- V_O with added N near the a-HfO2/a-In2O3 interface, 5.4 Å deep in a-HfO2, measured from interface 1: hybrid DFT (HSE06) (remark: one site in one model; the defect moves or rebonds away from this site; includes a wider rearrangement of the stack; an unsure charge correction; this method missed its lab check) E(+4/+1) − EV, with EV of amorphous In2O3 1.66 eV
- a shorted capacitor of tetragonal (P4mm) BaTiO3 (001) between RuO2-ended SrRuO3(001) electrodes, 17 cation planes thick, ending in BaO, cubic perovskite SrRuO3 strained to fit the film, abrupt single-domain model, with Sr in place of all the outermost cations at its top interface, polarized toward the top interface: LDA on r2SCAN+rVV10 geometries (remark: not checked against measurements; sensitive to spin; a band edge may be pinned at the Fermi level) out-of-plane electric field Ez inside the film (negative if antiparallel to P) -2.1 MV/cm